First-principles data

## PdPt7GeSi7 (Pm, No. 6), neutral vacant Si site (Va_Si) (site 4 of 7), supercell of 32 atoms
DFT (PBEsol) results
electronic density of states near the Fermi level (within about 0.4 eV): 0.240 states/eV per atom

## D019 MoRh3 (P63/mmc), (0001) surface, 8.7 Å film
PET-OMAD-S (machine-learned potential) results
surface energy γ: 2.35 J m⁻²

## Rh4ZnMgO8 (F-43m, No. 216)
hybrid DFT (HSE06) results
remark: doubtful: the step to a band edge, which was taken from another method's bands, may not hold here
calculated band gap E_g: 2.85 eV

## YAlO3 (R-3c), (11-20) surface, 5.3 Å film
DFT (PBE) results
electron affinity χ: 2.32 eV

## L10 PdNi (P4/mmm), (110) surface, 11.3 Å film
DFT (PBEsol) results
WF: 5.09 eV

## rock-salt NbC (Fm-3m), (001) surface, 4.4 Å film
DFT (PBEsol) results
nearest-neighbor distance averaged over all atoms: 2.122 angstrom
slab thickness between the outermost nuclei: 2.232 angstrom
minimum distance between any two atoms: 2.122 angstrom

## B33 HfNi (Cmcm), (001) surface, 8.1 Å film
DFT (PBE) results
electronic density of states near the Fermi level (within about 0.2 eV): 0.870 states/eV per atom

## HfTe2 (hafnium(IV) telluride) (P-3m1, No. 164), Cl at the Te position (Cl_Te), substitution level 1/18
PET-OMat-S (machine-learned potential) results
remark: doubtful: it includes the strain energy of another functional's geometry
substitutional energy: -1.32 eV